According to PBEsol ΔSCF on r2SCAN geometries, an O atom (bonded to 1 Ti at 1.92 Å and 2 Zr at 2.02 to 2.27 Å; 2.8 Å from the defect's centre; 2.1 Å into the monoclinic ZrO2(010) from the electrode's outer plane) at C on N's site (in the electrode's outer plane) in a stack of m-phase ZrO2(010) film between TiN(001) contacts with 5.5 added oxygen atoms per square nanometer (remark: atoms' shifts narrowly missed their lab check; one small model of the interface; the shift's zero is unsure by a few tenths of an eV) has a ΔE_B(O 1s) with respect to the mean E_B 3 to 5.5 Å from the metal in monoclinic ZrO2(010) without the defect of -0.55 eV, a frozen-orbital (initial-state) contribution to the O 1s BE shift relative to the mean line of defect-free monoclinic ZrO2(010) at 3–5.5 Å from the metal of -0.18 eV and a final-state part of the O 1s CLS vs. the mean line in pristine m-ZrO2(010) at 3–5.5 Å from the metal of -0.37 eV.
At the r2SCAN ΔSCF level, an O atom (of a hydroxyl; neighbours Ga at 1.93 Å (which has 4 O), Zn at 2.08 Å (5 O), In at 2.22 Å (6 O); H at 1.015 Å; 1.01 Å from the defect) at interstitial H (charge -1; as a hydroxyl; nearest metals Ga at 2.4 Å, Zn at 2.5 Å, In at 2.6 Å, In at 2.8 Å and In at 2.9 Å) in In-Ga-Zn oxide (amorphous, 3:1:1 metal atomic ratio) (remark: a learned potential made the glass; it may ionize in a larger cell; metals trap two of the electrons, and in HSE06 such forms are almost never as stable as charge +1; includes a lasting rearrangement of the glass; without the cell's charged background, about 0.2 eV higher per unit of positive charge) shows an O 1s core-level binding energy shift relative to the O average in the defect-free film of 2.00 eV.
At the LAK ΔSCF on r2SCAN geometries level, an O atom (neighbours Ga at 1.87 Å (which has 4 O), Zn at 2.03 Å (4 O), In at 2.19 Å (4 O); 2.61 Å from the defect) at interstitial H (charge -1; as H on metal; nearest metals Ga at 1.6 Å, In at 1.9 Å, Ga at 2.9 Å, In at 3.3 Å and Ga at 3.4 Å) in In-Ga-Zn oxide (amorphous, 2:3:1 metal atomic ratio) (remark: not checked against measurements; a learned potential made the glass; usually not the lowest form at this charge; includes a lasting rearrangement of the glass; without the cell's charged background, about 0.2 eV higher per unit of positive charge) shows an O 1s core-level binding energy shift relative to the O average in the defect-free film of -0.43 eV.
At the HSE06 ΔSCF on HSE06+D3(BJ) geometries level, an O atom (bonded to 3 Si at 1.76 to 1.78 Å; 5.0 Å from the defect's centre; 5.9 Å into the amorphous SiO2 from the interface) at an O vacancy (charge +2; 2.7 Å into the amorphous SiO2 from the interface) in a stack of amorphous SiO2 on monolayer MoS2 (remark: atoms' shifts narrowly missed their lab check; one small model of the interface; atoms move off their sites; not converged with the cell's size) shows an O 1s XPS peak shift toward higher binding energy from the average position inside the amorphous SiO2 before the defect is introduced of 3.29 eV.
At the HSE06 ΔSCF on r2SCAN geometries level, an O atom (of a hydroxyl; neighbours In at 2.22 Å (which has 6 O), In at 2.29 Å (5 O), In at 2.40 Å (6 O); H at 0.972 Å; 0.97 Å from the defect) at interstitial H (charge -1; as a hydroxyl; nearest metals Zn at 2.6 Å, In at 2.6 Å, In at 2.7 Å, In at 2.8 Å and In at 2.8 Å) in amorphous indium-zinc oxide (5:1 In:Zn) (remark: a learned potential made the glass; it may ionize in a larger cell; metals trap two of the electrons, and in HSE06 such forms are almost never as stable as charge +1; includes a lasting rearrangement of the glass; without the cell's charged background, about 0.2 eV higher per unit of positive charge) shows an O 1s core-level binding energy shift relative to the O average in the defect-free film of 1.27 eV.
According to r2SCAN ΔSCF, an O atom (bonded to 3 Hf at 2.03 to 2.16 Å; 0.5 Å from the defect's centre; 3.7 Å into the monoclinic HfO2(010) from the electrode's outer plane) at an O vacancy (4.1 Å into the monoclinic HfO2(010) from the electrode's outer plane) in a stack of m-HfO2(010) between Pt(111) electrodes (remark: atoms' shifts narrowly missed their lab check; one small model of the interface; atoms move off their sites; the defect has rebonded away from its first site; the shift's zero is unsure by a few tenths of an eV) has a ΔE_B(O 1s) with respect to the mean E_B 3 to 5.5 Å from the metal in monoclinic HfO2(010) without the defect of 0.10 eV.
According to HSE06 ΔSCF, an O atom (bonded to 2 Si at 1.64 Å with an angle of 136°; 4.6 Å from the defect's centre; 4.1 Å into the amorphous SiO2 from the other interface) at an O vacancy (charge 0; 6.2 Å into the amorphous SiO2 from the interface) in a stack of monoclinic HfO2(001) on amorphous SiO2 (remark: atoms' shifts narrowly missed their lab check; one small model of the interface) has a defect-induced shift in the O 1s binding energy of the same atom of -0.07 eV.
According to r2SCAN ΔSCF on HSE06 geometries, an O atom (bonded to 3 Al at 1.77 to 2.00 Å; 2.2 Å from the defect's centre; 5.4 Å into the amorphous Al2O3 from the other interface) at an O vacancy (charge +2; 5.1 Å into the amorphous Al2O3 from the interface) in a stack of a-Al2O3/a-InGaZnO4 stack (remark: atoms' shifts narrowly missed their lab check; one small model of the interface; includes a wider rearrangement of the stack) has an O 1s XPS peak shift toward higher binding energy from the average position inside the amorphous Al2O3 before the defect is introduced of 1.11 eV.
At the r2SCAN ΔSCF on r2SCAN+rVV10 geometries level, an O atom (in C8H21HfN2O2; bonded to C and Hf) of the adsorbed product of the step O-Hf(NEtMe)3* + glycol → O-Hf(NEtMe)2(OCH2CH2OH)* + HNEtMe (earlier: Hf(NEtMe)4 binds at O-H and loses NEtMe as HNEtMe) on α-cristobalite SiO2(101) surface with 4.9 single silanol groups per nm² (coverage = 0.61/nm2) (remark: not checked against measurements; the product may have lower forms) shows a core-level O 1s binding-energy shift (relative to O bonded to H and C in gaseous glycol, a mean over 2 such atoms) of -1.94 eV, an initial-state part of the O 1s shift (relative to O bonded to H and C in gaseous glycol, a mean over 2 such atoms) of 0.11 eV and a final-state (screening) part of the O 1s shift (relative to O bonded to H and C in gaseous glycol, a mean over 2 such atoms) of -2.05 eV.
At the PBEsol ΔSCF on HSE06 geometries level, an O atom (bonded to 1 H at 0.98 Å, 1 Zn at 1.99 Å and 1 Hf at 2.12 Å; bonded to the added H; 0.1 Å into the amorphous HfO2 from the interface) at an O vacancy with added 2 H (charge +4; at the interface) in a stack of a-HfO2/a-In3GaZn2O8 stack (remark: atoms' shifts narrowly missed their lab check; one small model of the interface; includes a wider rearrangement of the stack; the passivant doesn't stay bonded at the defect) shows an O 1s XPS peak shift toward higher binding energy from the average position inside the amorphous HfO2 before the defect is introduced of 1.99 eV, an initial-state O 1s CLS vs. the mean line of the defect-free a-HfO2 interior of 1.61 eV and a screening contribution to the O 1s binding-energy shift with respect to the average inside the a-HfO2 without the defect of 0.38 eV.
At the LAK ΔSCF on r2SCAN geometries level, the O atom (of those within 4 Å) whose 1s level changes most at an O vacancy holding one H (charge +1) in amorphous indium-gallium oxide (1:1 In:Ga) (remark: not checked against measurements; a learned potential made the glass; without the cell's charged background, about 0.2 eV higher per unit of positive charge; some sites aren't minima in HSE06; some sites include a lasting rearrangement of the glass) shows an average O 1s BE shift for the 3 sites with 3 In and 1 Ga nearest neighbors (vs. the O mean in the defect-free film) of 0.45 eV, an avg. ΔBE(O 1s) (4 sites bonded to 4 In, vs. mean O BE of the defect-free film) of 0.04 eV and an average O 1s BE shift for the 3 sites with 1 In and 2 Ga nearest neighbors (vs. the O mean in the defect-free film) of 0.07 eV.
According to HSE06 ΔSCF on r2SCAN geometries, an O atom (neighbours In at 2.13 Å (which has 6 O), In at 2.19 Å (6 O), In at 2.25 Å (6 O), In at 2.28 Å (6 O)) in glassy In2O3 (non-defective cell, melt-quench realization 7) (remark: not checked against measurements; a learned potential made the glass) has an O 1s core-level binding energy shift relative to the O average in the defect-free film of -0.32 eV.
According to PBEsol ΔSCF on HSE06 geometries, an O atom (bonded to 3 Zr at 2.02 to 2.21 Å; 2.3 Å from the defect's centre; 0.7 Å into the amorphous ZrO2 from the interface) at an O vacancy (charge 0; 1.8 Å into the amorphous ZrO2 from the interface) in a stack of a-ZrO2/a-Al2O3 stack (remark: atoms' shifts narrowly missed their lab check; one small model of the interface) has a defect-induced shift in the O 1s binding energy of the same atom of 0.09 eV, an initial-state O 1s binding energy shift relative to the same atom in the defect-free structure of 0.22 eV and a final-state component of the O 1s CLS vs. the same atom in the defect-free cell of -0.13 eV.
According to r2SCAN ΔSCF on HSE06+D3(BJ) geometries, an O atom (bonded to 3 Hf at 2.03 to 2.19 Å; 4.4 Å from the defect's centre; 6.6 Å into the amorphous HfO2 from the interface) at an O vacancy (charge +2; 5.1 Å into the amorphous HfO2 from the interface) in a stack of a-HfO2/1L-MoS2 heterostructure (remark: atoms' shifts narrowly missed their lab check; one small model of the interface; includes a wider rearrangement of the stack) has a defect-induced shift in the O 1s binding energy of the same atom of 0.90 eV.
According to r2SCAN ΔSCF, the Hf(Al)-Ca(Al) complex in α-Al2O3 [R-3c] (charge -2, atom: O with 2 Al at 1.82 Å, 1 Ca at 2.08 Å and 1 Hf at 2.09 Å, 2.1 Å from the defect) (remark: such values missed their lab check) has an O 1s core-electron binding energy shift (ΔCEBE) relative to the pristine lattice of -2.02 eV, an O 1s BE shift due to initial-state effects, relative to the perfect lattice of -1.89 eV and a core-hole screening component of the oxygen 1s XPS chemical shift vs. the defect-free crystal of -0.13 eV.
According to HSE06 ΔSCF on r2SCAN geometries, a vacancy of O next to interstitial H in tetragonal SrTiO3 [I4/mcm] (charge +1, on the O site with 2 Ti at 1.96 Å and 4 Sr at 2.67 to 2.85 Å, atom: O with 2 Ti at 1.85 to 2.02 Å and 4 Sr at 2.71 to 2.85 Å, 3.9 Å from the defect) (remark: such values missed their lab check; the H fills the vacancy) has an O 1s XPS chemical shift vs. the equivalent site in the defect-free crystal of 0.35 eV and an O 1s binding energy minus its site-averaged value in the defect-free lattice of 0.34 eV.
At the r2SCAN ΔSCF level, an O atom (neighbours Zn at 1.96 Å (which has 4 O), In at 2.06 Å (5 O), Zn at 2.20 Å (4 O), In at 2.38 Å (6 O); 2.43 Å from the defect) at interstitial H (charge -1; as H on metal; nearest metals Zn at 1.7 Å, Zn at 2.0 Å, In at 2.0 Å, In at 2.8 Å and Zn at 3.3 Å) in amorphous In-Zn oxide (In:Zn = 1:2) (remark: not checked against measurements; a learned potential made the glass; it may ionize in a larger cell; usually not the lowest form at this charge; without the cell's charged background, about 0.2 eV higher per unit of positive charge) shows an O 1s core-level binding energy shift relative to the O average in the defect-free film of -0.13 eV.
At the HSE06 ΔSCF on r2SCAN geometries level, an O atom (neighbours Ga at 1.83 Å (which has 3 O), Ga at 1.88 Å (4 O), Zn at 2.01 Å (4 O); 1.74 Å from the defect) at an O vacancy (charge 0; the missing O was bonded to 1 In, 1 Ga and 1 Zn; nearest metals Zn at 2.1 Å, In at 2.3 Å, Ga at 2.5 Å, Ga at 2.6 Å and Zn at 3.2 Å) in amorphous In-Ga-Zn oxide (In:Ga:Zn = 3:2:1) (remark: not checked against measurements; a learned potential made the glass) shows an O 1s core-level binding energy shift relative to the O average in the defect-free film of -0.01 eV.
At the r2SCAN ΔSCF level, the Vac(O)-La(Zr) complex in monoclinic ZrO2 [P2_1/c] (charge -1, on the O site with 3 Zr at 2.05 to 2.16 Å, atom: O with 2 Zr at 1.99 to 2.10 Å and 1 La at 2.25 Å, 2.3 Å from the defect) (remark: such values missed their lab check) shows an O 1s XPS chemical shift vs. the equivalent site in the defect-free crystal of -0.50 eV, an O 1s binding energy minus its site-averaged value in the defect-free lattice of -0.73 eV, an initial-state O 1s binding-energy shift with respect to the corresponding site in the pristine crystal of -0.51 eV and a final-state contribution to the O 1s core-level shift relative to the same site in the perfect crystal of 0.01 eV.
At the r2SCAN ΔSCF level, an O atom (of a hydroxyl; neighbours Ga at 1.92 Å (which has 5 O), Zn at 2.00 Å (4 O), In at 2.35 Å (6 O); H at 1.008 Å; 1.01 Å from the defect) at interstitial H (charge +1; as a hydroxyl; nearest metals Zn at 2.4 Å, Ga at 2.4 Å, Zn at 2.6 Å, In at 2.7 Å and Ga at 2.8 Å) in In-Ga-Zn oxide (amorphous, 1:1:4 metal atomic ratio) (remark: a learned potential made the glass; includes a lasting rearrangement of the glass; without the cell's charged background, about 0.2 eV higher per unit of positive charge) shows an O 1s core-level binding energy shift relative to the O average in the defect-free film of 2.12 eV.
According to r2SCAN ΔSCF, an O atom (of a hydroxyl; neighbours In at 2.21 Å (which has 5 O), In at 2.39 Å (5 O), In at 2.41 Å (5 O); H at 0.968 Å; 0.97 Å from the defect) at interstitial H (charge -1; as a hydroxyl; nearest metals In at 2.6 Å, In at 2.7 Å, In at 2.7 Å, In at 2.7 Å and In at 2.7 Å) in In-Ga-Zn oxide (amorphous, 4:1:1 metal atomic ratio) (remark: a learned potential made the glass; the structure isn't a minimum in HSE06; it may ionize in a larger cell; metals trap two of the electrons, and in HSE06 such forms are almost never as stable as charge +1; without the cell's charged background, about 0.2 eV higher per unit of positive charge) has an O 1s core-level binding energy shift relative to the O average in the defect-free film of 1.31 eV.
At the HSE06 ΔSCF level, an O atom (bonded to 3 Si at 1.75 to 1.80 Å; 4.4 Å from the defect's centre; 2.8 Å into the amorphous SiO2 from the interface) at an O vacancy (charge +2; 5.4 Å into the amorphous SiO2 from the interface) in a stack of SiO2 film on (1-100)-oriented 4H-SiC (remark: atoms' shifts narrowly missed their lab check; one small model of the interface) shows an O 1s XPS peak shift toward higher binding energy from the average position inside the amorphous SiO2 before the defect is introduced of 2.94 eV.
At the r2SCAN ΔSCF on r2SCAN+rVV10 geometries level, a surface O atom (bonded to 3 La, and to Ru of the adsorbate; 0.1 Å above the adsorbate-free surface's top heavy atom) beside intact adsorbed RuO4 on bare hexagonal La2O3(0001) (coverage 0.83 per nm²) (remark: its lab check passed, but had no case like this; the substrate's O line converged slowly; a little less sure, as it converged slowly) shows a ΔBE(O 1s) vs. the substrate peak of 0.18 eV and a final-state component of the O 1s CLS (referenced to the substrate line) of -0.39 eV.
At the HSE06 ΔSCF on r2SCAN geometries level, an O atom (neighbours Zn at 1.91 Å (which has 5 O), Zn at 1.96 Å (4 O), In at 2.12 Å (5 O); 2.52 Å from the defect) at interstitial H (charge -1; as H on metal; nearest metals Zn at 1.8 Å, In at 1.9 Å, Zn at 2.3 Å, Zn at 2.9 Å and In at 3.5 Å) in amorphous indium-zinc oxide (2:1 In:Zn) (remark: not checked against measurements; a learned potential made the glass; usually not the lowest form at this charge; without the cell's charged background, about 0.2 eV higher per unit of positive charge) shows an O 1s core-level binding energy shift relative to the O average in the defect-free film of -0.49 eV.